## α-aluminium oxide, complex of substitutional chlorine on the oxygen site and an aluminum vacancy (Cl_O–V_Al), charge +1, spin 1/2, about C1 symmetry, nucleus: Al with 6 O at 1.82 to 2.01 Å, 1.88 Å from the atom with the most spin
DFT-HSE06 results
remark: the ground state is unsure
e²qQ/h of ²⁷Al: -2.71 MHz
EFG asymmetry parameter η: 0.82
Voronoi atomic spin population ρ: -0.002 electrons
s contribution to the site's PAW-sphere spin magnetisation: -0.002 electrons
p-orbital spin population in the atom's PAW sphere: -0.002 electrons
d-orbital spin population in the atom's PAW sphere: 0.001 electrons

## aluminum nitride, complex of an aluminum vacancy and a nitrogen vacancy (V_Al–V_N), charge +3, spin 3/2, about Cs symmetry, nucleus: Al with 4 N at 1.87 to 1.89 Å, 1.89 Å from the atom with the most spin, mean of 2 alike, the higher in isotropic coupling's size of 2 such
r2SCAN on HSE06 geometries results
remark: a state with opposed spins is lower; the ground state is unsure
e²qQ/h of ²⁷Al: 3.91 MHz
Voronoi atomic spin population ρ: -0.003 electrons